Calculated properties

We ran LAK on r²SCAN geometries on an In atom (bonded to 5 O; to 6 O without the defect; 2.30 Å from the defect) at an O vacancy (charge +2; the missing O was bonded to 1 In and 2 Ga; nearest metals In at 2.3 Å, Ga at 2.5 Å, Zn at 2.9 Å, Ga at 3.1 Å and Ga at 3.5 Å) in amorphous InGaZnO4 of low density (5.53 g/cm³) (remark: such values missed their lab check, which had only other elements; a learned potential made the glass) and found that its quadrupole coupling C_Q of ¹¹⁵In is 238 MHz.